Simulation summary

[HSE06 at r2SCAN's lattice] wurtzite AlN, oxygen–oxygen defect pair (ON–ON), C1 geometry, q = 0: mean distance from O to 3 Al neighbours (for the defect's O with the shorter distance to its nearest Al) = 1.811 Å, mean distance from O to 3 Al neighbours (for the defect's O with the longer distance to its nearest Al) = 1.853 Å